Calculated properties

Crystal, Case, Method, Remark, "log₁₀ of the first-order rate constant for barrier crossing at 400 °C, in s⁻¹", "log₁₀ of the first-order rate constant for barrier crossing at 600 °C, in s⁻¹", "log₁₀ of the first-order rate constant for barrier crossing at 800 °C, in s⁻¹", "log₁₀ of the first-order rate constant for barrier crossing at 1000 °C, in s⁻¹"
"otherwise clean Si(001)-2×1, with its top layer of Ge", "reaction SiH2CH3* → SiH(CH3)* + H* (decomposition of an adsorbed fragment; the group's H moves to a surface Ge atom that is three or more bonds from its site, and its Si atom bonds to a surface Ge atom that is two bonds from its site) at the two atoms of one dimer (Ge-SiH2CH3 and Ge-H), 2.36 nm² cell", transition-state theory on HSE06-D3(BJ)//r²SCAN+rVV10, "r2SCAN+rVV10 missed its lab check on barriers; a state with two lone dangling bonds may have a lower, spin-polarized form; the saddle may be that of another motion", 1.2, 3.9, 5.5, 6.6